Relaxed structures from a DFT study of C on Si's site near the interface of SiO2 on the polar faces of 4H-SiC (model 3)

They can include metastable forms and reference structures, such as a clean host or a free molecule. Learned potentials proposed many of the starting structures, and made any amorphous part.

A periodic cell (C92H8O62Si118, charge +1, net moment 1 μB), relaxed in HSE06:
280
Lattice="11.0972 0 0 -0.4268 11.089 0 -0.2774 0.1456 26.3739" pbc="T T T"
C 4.103 4.502 0.618
C 3.259 7.492 0.598
C 8.019 0.797 0.688
C 5.014 1.536 0.719
C 10.115 3.022 0.748
C 7.119 3.774 0.691
C 5.494 9.656 0.695
C 0.026 0.062 0.765
C 1.941 2.192 0.769
C 1.136 5.228 0.763
C 9.279 5.978 0.809
C 6.295 6.719 0.778
C 0.319 8.178 0.812
C 8.496 8.987 0.832
C 2.4 10.421 0.853
Si 3.698 2.761 1.25
Si 9.759 1.271 1.285
Si 6.724 2.037 1.317
Si 8.832 4.253 1.33
Si 5.83 4.99 1.311
Si 2.849 5.749 1.272
Si 4.994 7.952 1.309
Si 4.177 10.895 1.299
Si 0.709 3.507 1.357
Si -0.122 6.461 1.386
Si 8.011 7.214 1.362
Si 2.017 8.666 1.383
Si 10.215 9.454 1.417
Si 7.16 10.194 1.38
Si 1.612 0.551 1.636
C 9.718 1.282 3.211
C 6.715 2.034 3.211
C 3.708 2.772 3.181
C 8.836 4.245 3.228
C 5.841 4.99 3.208
C 2.866 5.74 3.187
C 7.999 7.224 3.249
C 4.993 7.955 3.208
C 4.162 10.902 3.22
C 0.727 3.51 3.254
C -0.117 6.461 3.274
C 2.028 8.674 3.274
C 10.164 9.433 3.296
C 7.15 10.176 3.26
C 1.603 0.551 3.427
Si 8.428 2.515 3.833
Si 5.424 3.265 3.824
Si 2.443 4.012 3.835
Si 7.56 5.482 3.842
Si 4.563 6.23 3.827
Si 6.293 0.321 3.868
Si 3.333 1.058 3.893
Si 0.3 1.8 3.912
Si 10.537 4.74 3.883
Si 1.593 6.953 3.878
Si 9.711 7.704 3.886
Si 6.706 8.443 3.854
Si 3.729 9.183 3.869
Si 8.868 10.659 3.876
Si 0.756 9.893 3.95
C 8.438 2.509 5.732
C 5.435 3.269 5.734
C 2.445 4.011 5.742
C 7.56 5.479 5.749
C 4.56 6.239 5.724
C 6.303 0.336 5.785
C 3.322 1.058 5.78
C 0.314 1.792 5.793
C 10.527 4.734 5.801
C 1.587 6.958 5.774
C 9.704 7.7 5.777
C 6.707 8.442 5.751
C 3.729 9.196 5.767
C 0.751 9.908 5.825
C 8.863 10.65 5.77
Si 5.843 5.001 6.328
Si 1.606 0.558 6.403
Si 9.715 1.28 6.375
Si 6.745 2.078 6.376
Si 3.729 2.785 6.367
Si 0.74 3.517 6.386
Si 8.806 4.217 6.383
Si 2.865 5.734 6.373
Si -0.122 6.466 6.397
Si 7.994 7.209 6.364
Si 4.998 7.955 6.369
Si 2.029 8.678 6.412
Si 10.136 9.417 6.412
Si 7.151 10.163 6.37
Si 4.169 10.919 6.391
C 3.728 2.785 8.248
C 5.699 5.138 8.173
C 8.001 7.206 8.247
C 1.608 0.557 8.299
C 9.732 1.264 8.254
C 6.824 2.228 8.321
C 0.739 3.517 8.276
C 8.668 4.136 8.326
C 2.844 5.741 8.263
C -0.141 6.446 8.287
C 4.991 7.968 8.256
C 2.026 8.684 8.301
C 10.142 9.415 8.303
C 7.152 10.161 8.258
C 4.191 10.944 8.272
Si 8.055 0.773 8.881
Si 5.027 1.6 8.9
Si 2.036 2.278 8.924
Si 10.157 2.955 8.895
Si 4.104 4.497 8.882
Si 1.154 5.241 8.918
Si 9.239 5.953 8.909
Si 6.299 6.756 8.859
Si 3.295 7.448 8.921
Si 8.448 8.918 8.925
Si 5.442 9.682 8.887
Si 2.468 10.418 8.919
Si -0.519 11.13 8.935
C 7.466 3.457 8.967
Si 0.314 8.185 8.95
C 7.236 3.679 10.445
C 8.022 0.746 10.73
C 6.332 6.711 10.72
C 4.991 1.531 10.759
C 2.053 2.284 10.825
C 10.17 2.972 10.751
C 4.145 4.477 10.757
C 1.179 5.237 10.81
C 9.323 5.984 10.77
C 3.302 7.429 10.824
C 8.463 8.895 10.83
C 5.449 9.645 10.765
C 2.461 10.404 10.807
C -0.533 11.146 10.841
C 0.34 8.205 10.864
Si 6.726 1.989 11.237
Si 5.89 4.968 11.195
Si 8.912 4.243 11.268
Si 1.614 0.555 11.441
Si 9.679 1.279 11.44
Si 0.755 3.511 11.414
Si 8.029 7.155 11.437
Si 5.027 7.91 11.379
Si 7.162 10.12 11.386
Si 4.174 10.883 11.39
Si 3.763 2.776 11.472
Si 2.878 5.701 11.47
Si -0.076 6.478 11.468
Si 2.055 8.695 11.487
Si 10.157 9.431 11.521
C 6.734 2.003 13.037
C 5.893 4.957 13.016
C 8.91 4.243 13.081
C 5.044 7.87 13.244
C 1.617 0.59 13.316
C 0.717 3.516 13.284
C 8.037 7.099 13.349
C 7.152 10.104 13.251
C 4.205 10.882 13.265
C 9.619 1.297 13.352
C 3.807 2.782 13.435
C 2.881 5.671 13.418
C -0.051 6.484 13.379
C 2.094 8.724 13.411
C 10.165 9.457 13.474
Si 6.341 0.336 13.748
Si 0.251 1.794 13.84
Si 8.29 2.653 13.829
Si 5.663 3.298 13.838
Si 7.546 5.256 13.831
Si 4.664 6.115 13.812
Si 6.752 8.346 13.83
Si 3.373 1.022 13.914
Si 10.515 4.755 13.872
Si 3.87 9.154 13.948
Si 2.399 3.912 14.033
Si 1.669 7 14.026
Si 9.725 7.678 14.011
Si 8.787 10.655 13.998
Si 0.821 9.993 14.065
C 7.163 3.734 15.05
O 6.487 0.592 15.353
O 0.1 1.868 15.446
O 4.924 5.881 15.413
O 6.724 8.246 15.448
O 3.437 0.842 15.531
O 10.174 4.808 15.491
H 9.697 7.646 15.491
O 1.799 7.229 15.65
O 4.247 9.133 15.569
O 8.464 10.668 15.623
O 2.06 3.63 15.654
O 1.03 10.25 15.702
H 7.157 3.735 16.134
Si 7.117 11.105 16.438
Si 1.024 2.65 16.511
Si 5.564 8.729 16.467
Si 2.413 0.171 16.59
Si 4.736 6.009 17.014
Si 10.512 4.886 17.078
Si 1.885 6.755 17.199
O 6.292 9.951 17.239
O 1.717 1.452 17.321
O 0.594 5.883 17.418
O 3.194 5.852 17.399
O 7.919 1.188 17.457
O 0.015 3.441 17.49
O 5.228 7.497 17.45
O 5.515 4.826 17.761
O 2.735 10.535 17.804
O 9.342 5.494 18.017
O 1.862 7.812 18.417
Si 7.615 1.652 18.955
O 7.046 3.161 18.988
Si 5.738 4.088 19.183
Si 9.636 6.274 19.439
O 10.539 7.635 19.406
Si 2.597 10.531 19.42
O 4.479 3.171 19.62
O 6.543 0.668 19.678
Si 0.938 8.203 19.707
O 9.008 1.587 19.775
O 1.177 9.814 19.809
O 3.847 9.618 19.914
O 8.187 6.704 19.983
O 3.072 0.938 20.053
O 6.007 5.221 20.297
O 10.406 5.181 20.367
O 5.882 7.865 20.502
Si 3.856 2.179 20.753
Si 6.786 6.555 20.764
Si 4.788 8.933 21.036
O 1.38 7.622 21.163
Si 6.289 0.596 21.289
Si 9.063 1.675 21.382
O 5.035 1.536 21.657
O 2.939 3.054 21.749
O 5.596 10.156 21.744
O 9.439 3.168 21.813
Si 10.361 4.484 21.822
O 10.122 0.642 22.017
O 7.609 1.236 21.971
O 3.825 8.135 22.047
O 2.807 5.702 22.1
O 7.126 6.369 22.339
Si 2.483 7.278 22.297
O 0.708 4.143 22.427
Si 2.306 4.254 22.618
O 9.642 5.523 22.807
O 8.756 9.632 23.29
Si 8.25 5.988 23.425
Si 9.499 11.06 23.463
O 2.03 7.601 23.858
O -0.131 11.048 24.137
O 2.702 4.19 24.206
O 8.654 7.271 24.299
Si 8.063 8.736 24.441
O 9.017 0.821 24.485
O 7.733 4.93 24.505
O 5.26 4.115 24.635
O 6.457 8.635 24.552
O 7.148 2.44 24.685
O 3.963 9.111 24.707
O 5.945 11.116 24.694
O 4.073 6.402 24.782
Si 3.901 4.819 25.116
Si 3.168 7.732 25.055
Si 7.583 0.998 25.205
Si 6.745 3.884 25.207
Si 5.382 9.683 25.21
Si 0.815 0.41 25.584
O 1.349 1.982 25.744
O 8.546 9.409 25.824
O 1.738 10.572 25.82
H 4.742 1.662 25.994
H 9.876 3.192 26.025
H 0.798 5.363 26.04
H 9.032 6.146 26.093
H 6.039 6.867 26.058
H 0.039 8.329 26.089

A periodic cell (C92H8O62Si118), relaxed in HSE06:
280
Lattice="11.0972 0 0 -0.4268 11.089 0 -0.2774 0.1456 26.3739" pbc="T T T"
C 4.112 4.493 0.621
C 3.27 7.483 0.605
C 8.027 0.789 0.689
C 5.022 1.525 0.721
C 10.124 3.014 0.749
C 7.129 3.765 0.691
C 5.503 9.644 0.701
C 0.033 0.054 0.766
C 1.95 2.183 0.768
C 1.15 5.221 0.771
C 9.291 5.97 0.809
C 6.307 6.71 0.78
C 0.329 8.17 0.815
C 8.507 8.98 0.833
C 2.407 10.411 0.852
Si 9.767 1.265 1.293
Si 6.732 2.028 1.325
Si 3.707 2.75 1.256
Si 8.842 4.244 1.336
Si 5.841 4.981 1.318
Si 2.863 5.739 1.287
Si 5.006 7.938 1.323
Si 4.184 10.884 1.305
Si 0.719 3.498 1.363
Si -0.11 6.454 1.393
Si 8.023 7.206 1.366
Si 2.026 8.657 1.392
Si 10.225 9.446 1.425
Si 7.17 10.184 1.387
Si 1.62 0.543 1.639
C 9.725 1.276 3.213
C 6.723 2.025 3.211
C 3.716 2.761 3.18
C 8.847 4.237 3.228
C 5.855 4.978 3.206
C 2.886 5.729 3.2
C 8.012 7.217 3.248
C 5.006 7.936 3.221
C 4.169 10.888 3.221
C 0.737 3.5 3.253
C -0.102 6.454 3.276
C 2.039 8.664 3.277
C 10.174 9.426 3.298
C 7.16 10.167 3.259
C 1.61 0.542 3.427
Si 8.434 2.511 3.847
Si 5.433 3.256 3.83
Si 2.452 4 3.844
Si 7.57 5.474 3.848
Si 6.301 0.31 3.872
Si 3.341 1.047 3.898
Si 0.306 1.792 3.919
Si 10.548 4.732 3.888
Si 4.588 6.207 3.858
Si 1.609 6.94 3.888
Si 9.723 7.696 3.893
Si 6.72 8.435 3.863
Si 3.742 9.167 3.879
Si 8.877 10.653 3.884
Si 0.766 9.884 3.957
C 8.434 2.513 5.739
C 5.437 3.256 5.724
C 2.452 3.998 5.744
C 7.574 5.478 5.738
C 6.306 0.32 5.777
C 3.328 1.043 5.78
C 0.318 1.785 5.794
C 10.543 4.732 5.792
C 4.603 6.198 5.766
C 1.612 6.943 5.779
C 9.72 7.695 5.778
C 6.721 8.435 5.753
C 3.745 9.171 5.772
C 0.763 9.897 5.827
C 8.869 10.648 5.771
Si 1.61 0.551 6.409
Si 9.71 1.285 6.386
Si 6.73 2.064 6.388
Si 3.735 2.773 6.372
Si 0.744 3.512 6.395
Si 8.819 4.233 6.396
Si 5.893 4.955 6.389
Si 2.893 5.713 6.387
Si -0.101 6.458 6.399
Si 8.007 7.204 6.37
Si 5.02 7.928 6.383
Si 2.043 8.665 6.418
Si 10.144 9.415 6.417
Si 7.157 10.16 6.379
Si 4.177 10.899 6.393
C 3.717 2.77 8.247
C 8.016 7.219 8.247
C 1.605 0.552 8.299
C 9.719 1.277 8.255
C 6.767 2.222 8.297
C 0.723 3.517 8.278
C 8.668 4.193 8.303
C 6.012 4.843 8.303
C 2.913 5.707 8.271
C -0.106 6.449 8.283
C 5.027 7.902 8.265
C 2.042 8.669 8.303
C 10.147 9.419 8.303
C 7.152 10.176 8.26
C 4.188 10.908 8.268
C 7.153 3.756 8.835
Si 10.99 0.057 8.931
Si 8.008 0.838 8.863
Si 5.022 1.581 8.873
Si 2.022 2.284 8.919
Si 10.089 3.001 8.877
Si 4.196 4.458 8.892
Si 1.186 5.229 8.914
Si 9.256 5.959 8.883
Si 6.341 6.669 8.87
Si 3.317 7.428 8.923
Si 0.324 8.186 8.947
Si 8.443 8.933 8.92
Si 5.455 9.652 8.883
Si 2.467 10.409 8.917
C 7.157 3.754 10.47
C 8.008 0.769 10.723
C 4.985 1.537 10.743
C 10.147 2.987 10.744
C 6.324 6.72 10.735
C -0.114 0.066 10.837
C 2.042 2.29 10.822
C 4.139 4.484 10.772
C 1.175 5.242 10.806
C 9.317 5.991 10.755
C 3.301 7.431 10.826
C 8.457 8.907 10.827
C 5.444 9.651 10.762
C 2.456 10.408 10.805
C 0.337 8.21 10.86
Si 6.724 2.039 11.206
Si 8.863 4.245 11.237
Si 5.884 4.975 11.231
Si 1.606 0.561 11.431
Si 9.665 1.294 11.42
Si 0.734 3.516 11.399
Si 8.025 7.161 11.427
Si 5.028 7.918 11.375
Si 7.157 10.142 11.372
Si 4.172 10.895 11.377
Si 3.758 2.779 11.461
Si 2.872 5.7 11.464
Si -0.088 6.479 11.452
Si 2.052 8.698 11.481
Si 10.15 9.44 11.509
C 6.721 2.022 13.021
C 8.892 4.258 13.066
C 5.869 4.981 13.053
C 5.034 7.883 13.246
C 7.143 10.118 13.243
C 1.608 0.597 13.312
C 9.609 1.309 13.34
C 0.704 3.525 13.277
C 8.03 7.112 13.348
C 4.197 10.893 13.258
C 3.796 2.788 13.434
C 2.869 5.68 13.42
C -0.061 6.492 13.37
C 2.085 8.731 13.411
C 10.157 9.467 13.467
Si 6.334 0.357 13.729
Si 0.238 1.802 13.827
Si 8.278 2.666 13.811
Si 5.654 3.309 13.84
Si 7.535 5.266 13.833
Si 4.647 6.133 13.823
Si 6.744 8.359 13.822
Si 3.365 1.03 13.905
Si 10.498 4.763 13.852
Si 3.862 9.167 13.94
Si 2.387 3.92 14.022
Si 1.656 7.005 14.018
Si 9.716 7.688 14
Si 8.778 10.669 13.983
Si 0.811 10.001 14.055
C 7.162 3.736 15.053
O 6.477 0.607 15.341
O 0.092 1.871 15.438
O 4.89 5.914 15.432
O 6.715 8.26 15.445
O 3.427 0.847 15.527
O 10.171 4.822 15.483
H 9.698 7.657 15.482
O 4.233 9.146 15.568
O 8.457 10.682 15.615
O 2.048 3.641 15.651
O 1.785 7.226 15.651
O 1.017 10.255 15.699
H 7.166 3.726 16.137
Si 7.107 11.119 16.42
Si 1.014 2.656 16.497
Si 5.553 8.746 16.459
Si 2.399 0.178 16.579
Si 4.722 6.035 17.027
Si 10.504 4.892 17.066
Si 1.871 6.762 17.198
O 6.282 9.969 17.232
O 1.707 1.46 17.316
O 0.583 5.888 17.434
O 3.183 5.871 17.431
O 7.911 1.198 17.451
O 0.005 3.446 17.482
O 5.219 7.523 17.461
O 5.508 4.853 17.774
O 2.717 10.542 17.802
O 9.334 5.495 18.014
O 1.843 7.827 18.415
Si 7.609 1.659 18.946
O 7.04 3.169 18.989
Si 5.732 4.097 19.183
Si 9.632 6.27 19.436
O 10.529 7.637 19.42
Si 2.587 10.534 19.415
O 4.475 3.174 19.618
O 6.537 0.676 19.674
Si 0.929 8.207 19.712
O 9.001 1.588 19.772
O 1.171 9.818 19.822
O 3.84 9.621 19.909
O 8.183 6.696 19.989
O 3.067 0.94 20.055
O 6.001 5.217 20.312
O 10.405 5.176 20.362
O 5.88 7.865 20.505
Si 3.852 2.183 20.75
Si 6.782 6.553 20.77
Si 4.783 8.936 21.03
O 1.376 7.623 21.167
Si 6.285 0.601 21.284
Si 9.061 1.671 21.379
O 5.032 1.54 21.656
O 2.936 3.057 21.747
O 5.592 10.16 21.736
O 9.446 3.161 21.812
Si 10.362 4.482 21.818
O 10.117 0.634 22.013
O 7.605 1.238 21.968
O 3.821 8.14 22.044
O 2.808 5.704 22.101
O 7.123 6.372 22.346
Si 2.482 7.281 22.301
O 0.709 4.148 22.428
Si 2.308 4.257 22.621
O 9.638 5.521 22.799
O 8.763 9.624 23.29
Si 8.248 5.983 23.427
Si 9.501 11.055 23.464
O 2.034 7.599 23.863
O -0.128 11.048 24.136
O 2.707 4.187 24.206
O 8.659 7.264 24.301
Si 8.068 8.73 24.445
O 9.015 0.817 24.479
O 7.736 4.917 24.499
O 6.463 8.628 24.55
O 5.265 4.11 24.634
O 7.146 2.43 24.684
O 3.971 9.101 24.709
O 5.949 11.106 24.697
O 4.076 6.394 24.78
Si 3.907 4.813 25.123
Si 3.174 7.724 25.065
Si 7.586 0.991 25.211
Si 6.748 3.874 25.212
Si 5.388 9.673 25.22
Si 0.82 0.402 25.588
O 1.358 1.973 25.742
O 8.552 9.404 25.823
O 1.742 10.561 25.818
H 4.75 1.65 25.997
H 9.886 3.183 26.026
H 0.819 5.359 26.047
H 9.047 6.137 26.094
H 6.047 6.86 26.06
H 0.05 8.323 26.092

A periodic cell (C92H8O62Si118, charge -1, net moment 1 μB), relaxed in HSE06:
280
Lattice="11.0972 0 0 -0.4268 11.089 0 -0.2774 0.1456 26.3739" pbc="T T T"
C 4.108 4.477 0.624
C 3.265 7.466 0.604
C 8.023 0.772 0.687
C 5.017 1.508 0.718
C 7.124 3.748 0.694
C 5.499 9.625 0.696
C 0.026 0.038 0.765
C 1.945 2.167 0.772
C 10.12 2.997 0.753
C 1.146 5.203 0.775
C 9.288 5.948 0.811
C 6.303 6.69 0.779
C 0.323 8.151 0.815
C 8.506 8.962 0.827
C 2.398 10.393 0.842
Si 9.76 1.249 1.302
Si 6.725 2.009 1.333
Si 3.703 2.733 1.265
Si 8.838 4.224 1.348
Si 5.838 4.963 1.328
Si 2.858 5.722 1.296
Si 5.003 7.919 1.325
Si 4.173 10.866 1.299
Si 0.715 3.481 1.372
Si -0.115 6.434 1.401
Si 8.022 7.186 1.368
Si 2.018 8.64 1.393
Si 10.22 9.428 1.429
Si 7.169 10.163 1.383
Si 1.615 0.526 1.641
C 9.718 1.259 3.216
C 6.716 1.999 3.211
C 3.713 2.744 3.183
C 8.841 4.215 3.234
C 5.852 4.957 3.21
C 2.883 5.711 3.203
C 8.01 7.196 3.245
C 5.001 7.915 3.217
C 7.161 10.14 3.244
C 4.154 10.864 3.202
C 0.732 3.484 3.258
C -0.107 6.434 3.279
C 2.031 8.644 3.273
C 10.17 9.408 3.298
C 1.604 0.525 3.426
Si 5.432 3.233 3.849
Si 6.29 0.271 3.857
Si 3.337 1.028 3.901
Si 0.299 1.775 3.927
Si 8.422 2.49 3.867
Si 2.448 3.982 3.854
Si 10.54 4.713 3.901
Si 7.567 5.454 3.858
Si 4.587 6.186 3.868
Si 1.605 6.921 3.894
Si 9.72 7.679 3.898
Si 6.717 8.413 3.862
Si 3.735 9.146 3.875
Si 8.87 10.635 3.889
Si 0.761 9.867 3.961
C 6.289 0.26 5.722
C 5.442 3.233 5.738
C 2.448 3.982 5.748
C 7.574 5.464 5.742
C 6.719 8.407 5.745
C 3.325 1.027 5.778
C 0.31 1.772 5.796
C 8.415 2.494 5.754
C 10.534 4.717 5.802
C 4.606 6.177 5.773
C 1.611 6.924 5.779
C 9.72 7.682 5.779
C 3.733 9.144 5.76
C 0.759 9.884 5.827
C 8.862 10.633 5.771
Si 1.606 0.541 6.412
Si 9.696 1.276 6.395
Si 6.708 1.984 6.415
Si 3.74 2.759 6.38
Si 0.737 3.5 6.404
Si 8.804 4.218 6.42
Si 5.904 4.935 6.412
Si 2.896 5.695 6.395
Si -0.102 6.447 6.407
Si 8.007 7.19 6.377
Si 5.016 7.913 6.384
Si 2.038 8.648 6.42
Si 10.139 9.406 6.421
Si 7.144 10.132 6.377
Si 4.169 10.869 6.388
C 6.673 1.876 8.208
C 3.726 2.761 8.249
C 8.032 7.216 8.249
C 1.597 0.55 8.299
C 9.697 1.275 8.257
C 0.712 3.515 8.285
C 8.692 4.276 8.33
C 6.04 4.927 8.329
C 2.927 5.696 8.278
C -0.082 6.466 8.287
C 5.016 7.919 8.263
C 2.03 8.653 8.303
C 10.15 9.419 8.305
C 7.164 10.104 8.254
C 4.129 10.854 8.259
Si 7.964 0.78 8.822
Si 5.021 1.511 8.83
Si 10.977 0.066 8.924
Si 2.026 2.285 8.914
Si 10.058 3.01 8.883
Si 4.231 4.451 8.896
Si 1.194 5.229 8.914
Si 9.29 5.992 8.89
Si 6.341 6.719 8.875
Si 3.318 7.426 8.921
Si 0.329 8.191 8.945
Si 8.448 8.916 8.912
Si 5.444 9.654 8.869
Si 2.448 10.387 8.909
C 7.274 4.221 8.986
C 7.189 3.875 10.489
C 8.009 0.778 10.697
C 4.983 1.547 10.717
C 6.326 6.761 10.743
C -0.114 0.081 10.834
C 2.043 2.302 10.819
C 10.141 3.007 10.753
C 4.156 4.498 10.78
C 1.182 5.254 10.811
C 9.337 6.023 10.766
C 3.304 7.443 10.829
C 8.462 8.923 10.826
C 5.442 9.67 10.755
C 2.454 10.417 10.803
C 0.344 8.227 10.863
Si 6.733 2.084 11.114
Si 8.884 4.288 11.268
Si 5.889 5.026 11.26
Si 1.607 0.573 11.422
Si 9.656 1.306 11.401
Si 3.769 2.785 11.441
Si 0.735 3.527 11.395
Si 8.031 7.184 11.429
Si 5.028 7.947 11.375
Si 7.157 10.164 11.354
Si 4.176 10.918 11.36
Si 2.881 5.711 11.462
Si -0.075 6.5 11.456
Si 2.056 8.713 11.48
Si 10.152 9.456 11.501
C 6.728 2.063 12.96
C 8.909 4.289 13.093
C 5.869 5.018 13.078
C 5.034 7.91 13.25
C 7.145 10.143 13.232
C 4.201 10.916 13.248
C 1.61 0.614 13.308
C 9.609 1.328 13.329
C 0.711 3.542 13.278
C 3.802 2.804 13.426
C 2.874 5.699 13.426
C -0.052 6.515 13.377
C 8.034 7.136 13.356
C 2.09 8.749 13.417
C 10.159 9.487 13.465
Si 6.342 0.397 13.688
Si 0.238 1.819 13.817
Si 8.278 2.684 13.788
Si 5.659 3.326 13.816
Si 7.54 5.289 13.847
Si 4.646 6.164 13.833
Si 6.747 8.387 13.817
Si 3.369 1.049 13.894
Si 10.515 4.786 13.861
Si 3.866 9.196 13.934
Si 2.397 3.935 14.016
Si 1.661 7.023 14.021
Si 9.721 7.71 14.001
Si 0.811 10.02 14.048
Si 8.779 10.691 13.969
C 7.16 3.735 15.044
O 6.487 0.658 15.306
O 0.094 1.886 15.432
O 4.883 5.958 15.448
O 6.716 8.293 15.445
O 3.429 0.86 15.521
O 10.206 4.853 15.499
H 9.708 7.681 15.484
O 4.226 9.172 15.57
O 8.457 10.71 15.606
O 2.055 3.655 15.652
O 1.78 7.226 15.663
O 1.015 10.268 15.698
H 7.159 3.705 16.128
Si 7.102 11.159 16.39
Si 1.019 2.669 16.489
Si 5.552 8.782 16.451
Si 2.4 0.191 16.568
Si 4.733 6.077 17.039
Si 10.526 4.904 17.077
Si 1.877 6.777 17.21
O 6.271 10.019 17.212
O 1.71 1.472 17.312
O 7.901 1.231 17.436
O 0.013 3.451 17.487
O 0.606 5.887 17.483
O 3.2 5.908 17.464
O 5.232 7.565 17.471
O 5.522 4.89 17.783
O 2.713 10.555 17.798
O 9.347 5.508 18.02
O 1.836 7.857 18.417
Si 7.605 1.672 18.935
O 7.042 3.185 19
Si 5.735 4.117 19.181
Si 9.636 6.283 19.439
O 10.525 7.655 19.432
Si 2.586 10.546 19.408
O 4.475 3.192 19.609
O 6.531 0.69 19.663
Si 0.927 8.225 19.716
O 8.997 1.583 19.761
O 1.169 9.837 19.831
O 3.836 9.63 19.906
O 3.071 0.953 20.047
O 8.183 6.702 19.99
O 5.999 5.227 20.322
O 10.406 5.191 20.37
O 5.883 7.877 20.507
Si 3.853 2.198 20.738
Si 6.783 6.563 20.773
Si 4.78 8.946 21.025
O 1.376 7.636 21.17
Si 6.282 0.613 21.273
Si 9.062 1.663 21.367
O 5.032 1.557 21.646
O 2.935 3.068 21.735
O 5.587 10.173 21.726
O 9.461 3.151 21.795
Si 10.362 4.481 21.817
O 10.107 0.618 22.004
O 7.603 1.246 21.956
O 3.821 8.146 22.037
O 2.805 5.71 22.095
O 7.123 6.38 22.347
Si 2.482 7.287 22.302
O 0.71 4.153 22.426
Si 2.309 4.263 22.619
O 9.625 5.502 22.804
O 8.763 9.609 23.282
Si 8.239 5.973 23.433
Si 9.494 11.044 23.46
O 2.034 7.595 23.862
O -0.136 11.047 24.131
O 2.705 4.182 24.2
O 8.661 7.253 24.3
Si 8.068 8.719 24.442
O 9.001 0.804 24.466
O 7.717 4.908 24.496
O 6.462 8.618 24.54
O 5.257 4.092 24.636
O 7.143 2.419 24.682
O 3.971 9.084 24.705
O 5.944 11.092 24.695
O 4.07 6.38 24.777
Si 3.904 4.8 25.132
Si 3.172 7.711 25.073
Si 7.578 0.979 25.215
Si 6.74 3.859 25.221
Si 5.387 9.658 25.222
Si 0.81 0.388 25.591
O 1.355 1.957 25.743
O 8.555 9.39 25.816
O 1.727 10.539 25.808
H 4.743 1.641 25.994
H 9.881 3.167 26.03
H 0.816 5.341 26.051
H 9.049 6.11 26.097
H 6.045 6.836 26.059
H 0.041 8.301 26.092
